Calculated properties

crystal; symmetry; case; functional; Bader charge of the Fe atom in charge state 0 [e]; Bader charge of the Fe atom in charge state -1 [e]
ordered AlSb₀.₁₂₅As₀.₈₇₅; F4̄3m; Fe_Al, an ordered alloy, on the 16e site with 3 As + 1 Sb neighbours at a mean 2.49 Å; r2SCAN; 0.78; 0.68